First-principles data

* Mo(110), with half a layer of O in threefold hollows (2×1), one impact of a neutral 35 eV Ar atom, incident along the normal, on a line that passes 0.97 Å from Mo 0.1 Å below the top and 1.70 Å from Mo at the top, slab at 0 K, depths below the host's highest atom, negative above it: r2SCAN molecular dynamics (remark: one trajectory, not a mean) depth of the incident particle at 29.4 fs -0.78 Å, depth of the incident particle at 41.7 fs -0.75 Å, depth of the incident particle at 53.3 fs -1.16 Å, depth of the incident particle at 64.6 fs -1.77 Å, depth of the incident particle at 85.3 fs -3.02 Å, depth of the incident particle at 95.6 fs -3.64 Å
* initially clean buckled-dimer Si(100)-p(2×2) with 10.2 Cl atoms added per nm², one impact of a neutral 25 eV Kr atom, normal incidence, aimed 0.1 Å from the highest Si atom, on a line passing 1.85 Å from an Cl 1.0 Å above the top and 0.10 Å from an Si at the top, slab at 0 K, depths below the host's highest atom, negative above it: r2SCAN molecular dynamics (remark: one trajectory, not a mean) depth of the incident particle at 77.1 fs -1.20 Å, depth of the incident particle at 119.1 fs -1.33 Å, depth of the incident particle at 245.1 fs -1.95 Å, depth of the incident particle at 371.1 fs -2.65 Å, depth of the incident particle at 497.1 fs -3.92 Å, depth of the incident particle at 623.1 fs -5.36 Å
* bare W(100), one impact of a neutral 25 eV He atom, incident along the normal, on a line that passes 1.81 Å from W at the top and 1.89 Å from W at the top, slab at 0 K, depths below the host's highest atom, negative above it: r2SCAN molecular dynamics (remark: one trajectory, not a mean) depth of the incident particle at 0.4 fs -3.02 Å, depth of the incident particle at 2.3 fs -2.37 Å, depth of the incident particle at 4.1 fs -1.72 Å, depth of the incident particle at 6 fs -1.07 Å, depth of the incident particle at 8 fs -0.42 Å, depth of the incident particle at 10 fs 0.22 Å
* bare MgO(100), one impact of a neutral 15 eV Ar atom, incident along the normal, aimed at a point 0.1 Å from the middle of the widest gap between the top atoms, on a line that passes 1.40 Å from O at the top and 1.45 Å from Mg at the top, slab at 0 K, depths below the host's highest atom, negative above it: r2SCAN molecular dynamics (remark: one trajectory, not a mean) depth of the incident particle at 74 fs -0.80 Å, depth of the incident particle at 107 fs -1.45 Å, depth of the incident particle at 125 fs -2.16 Å, depth of the incident particle at 138.7 fs -2.82 Å, depth of the incident particle at 151.8 fs -3.47 Å, depth of the incident particle at 164.9 fs -4.11 Å
* bare Si0.5Ge0.5(100)-p(2×2) with asymmetric dimers, one impact of a neutral 35 eV Ar atom, incidence angle 0° from the normal, aimed 0.1 Å from the highest Si, line passing an Si (depth 0.9 Å) at 0.10 Å and an Ge (depth 3.1 Å) at 1.97 Å, 0 K, depths below the host's topmost atom, negative if above: r2SCAN molecular dynamics (remark: the slab is thin for this impact; one trajectory, not a mean) depth of the incident particle at 1 fs -3.02 Å, depth of the incident particle at 6 fs -2.37 Å, depth of the incident particle at 11 fs -1.72 Å, depth of the incident particle at 16.1 fs -1.07 Å, depth of the incident particle at 21.7 fs -0.44 Å, depth of the incident particle at 23 fs -0.32 Å
* bare amorphous Al2O3, one impact of a neutral 15 eV Ar atom, incident along the normal, on a line that passes 0.79 Å from O 0.6 Å below the top and 0.88 Å from Al 1.2 Å below the top, slab at 0 K, depths below the host's highest atom, negative above it: r2SCAN molecular dynamics (remark: one trajectory, not a mean; a learned potential made the glass) depth of the incident particle at 70.8 fs -0.55 Å, depth of the incident particle at 93.1 fs -0.96 Å, depth of the incident particle at 117.1 fs -1.41 Å
* initially bare monoclinic HfO2(-111), after adding 10.7 HF per nm², one impact of a neutral 25 eV Ar atom, perpendicular incidence, aimed 0.1 Å off the highest Hf atom, path 1.08 Å from F (1.5 Å above the top) and 1.79 Å from F (0.9 Å above the top), substrate at 0 K, depths from the host's highest atom, positive downward, negative above: r2SCAN molecular dynamics (remark: one trajectory, not a mean) depth of the incident particle at 1.2 fs -4.59 Å, depth of the incident particle at 7.1 fs -3.94 Å, depth of the incident particle at 13 fs -3.29 Å, depth of the incident particle at 19.1 fs -2.68 Å, depth of the incident particle at 27.3 fs -2.03 Å, depth of the incident particle at 34.1 fs -1.71 Å
* clean (111) surface of copper, one impact of a neutral 5 eV F atom, θ = 0° from the surface normal, impact parameters b1 = 0.71 Å and b2 = 1.90 Å (both top-layer Cu), T_slab = 0 K, depth = 0 at the topmost host atom, negative above: r2SCAN molecular dynamics (remark: one trajectory, not a mean) depth of the incident particle at 44.3 fs -1.43 Å, depth of the incident particle at 53.5 fs -1.71 Å, depth of the incident particle at 159.4 fs -1.94 Å, depth of the incident particle at 336.9 fs -1.76 Å, depth of the incident particle at 482.2 fs -1.68 Å, depth of the incident particle at 686.2 fs -1.47 Å
* (101) face of α-cristobalite SiO2 carrying 2.4 OTMS and 2.4 OH per nm², one impact of a neutral 25 eV Ar atom, incident along the normal, on a line that passes 1.79 Å from H 0.4 Å above the top and 1.19 Å from H 0.1 Å below the top, slab at 0 K, depths below the host's highest atom, negative above it: r2SCAN molecular dynamics (remark: one trajectory, not a mean) depth of the incident particle at 368.7 fs -3.06 Å
* restructured bare β-Si3N4(0001) surface, one impact of a neutral 25 eV He atom, projectile launched perpendicular to the surface, aimed to miss nitrogen 0.8 Å deep by 1.78 Å and silicon 1.9 Å deep by 0.46 Å, 0 K substrate, depths taken from the highest host atom, negative above it: r2SCAN molecular dynamics (remark: the pseudopotentials make the closest collision's repulsion too low; one trajectory, not a mean) depth of the incident particle at 0.4 fs -1.42 Å, depth of the incident particle at 2.2 fs -0.77 Å, depth of the incident particle at 4.1 fs -0.13 Å, depth of the incident particle at 6 fs 0.51 Å, depth of the incident particle at 8.4 fs 1.18 Å, depth of the incident particle at 8.9 fs 1.26 Å